According to DFT-PBEsol, Ti2Se (space group P63/mmc) (keeping the Hf2Se lattice) has a density of states within about 0.2 eV of the Fermi level of 0.822 states/eV per atom.
According to DFT-r2SCAN, CaNi2Si (space group Pmmn) has a density of states within about 0.2 eV of the Fermi level of 0.399 states/eV per atom.